DFT (PBEsol) gives substitutional sulfur on the nitrogen site (next to 1 Ga and 3 In) in GaInN2 (P3m1) (under +1% of biaxial strain in the (0001) plane (on the ordered crystal's own axes), 1 in 18) a substitutional energy of 0.97 eV.
PET-OMAD-S (machine-learned potential) predicts that substitutional cadmium on the indium site in Al2GaIn2Sb5 (Cm) (1 in 6) has a substitutional energy of 0.42 eV.
r2SCAN meta-GGA gives a substitutional nitrogen dopant in lonsdaleite (carbon) (1 in 48) (remark: doubtful: it includes the strain energy of another functional's geometry) a substitutional energy of 5.01 eV.
PET-MAD-S 1.6 (machine-learned potential) gives substitutional lead on the indium site in InCuSSe (R3m) (1 in 7) a substitutional energy of 1.08 eV.